First-principles data

CsKOsO4 [I-4] by PBEsol -> frequency of the lowest Γ-point optical mode (negative values denote imaginary frequencies) 59.83 cm^-1, average ε<sub>∞</sub> 2.522, n<sub>avg</sub> (long-wavelength limit, mean over directions) 1.588